First-principles data

formula; space group; system; method; remark; result
Li2SeI6; R-3, no. 148; nanosheet, 1 layer thick; MS0; doubtful: it includes the strain energy of another functional's geometry; formation energy -0.65 eV/atom
LiNaTe; P-62m, no. 189; -; DFT (r2SCAN); -; "unit-cell parameter a 7.486 angstrom; unit cell dimension c 4.561 angstrom"